First-principles data

We ran r²SCAN on Ni9Mg2O13 (space group Cm, monoclinic) (remark: the magnetic order is undecided) and found that its magnetic moment per atom is 0.00 μ_B/atom.